{"formula": "amorphous InGaZnO4", "case": "O atom (bonded to 2 In and 1 Ga; 2.96 Å from the defect) at an O vacancy holding one H (charge -1; as H on metal; the missing O was bonded to 3 In and 1 Zn; nearest metals Zn at 1.5 Å, Zn at 1.7 Å, Zn at 1.8 Å, Zn at 2.4 Å and Zn at 3.2 Å)", "xc": "LAK on r2SCAN geometries", "remark": "such values missed their lab check; a learned potential made the glass; metals trap two of the electrons, and in HSE06 such forms are almost never as stable as charge +1; includes a lasting rearrangement of the glass", "¹⁷O quadrupolar coupling constant C_Q [MHz]": 2.96}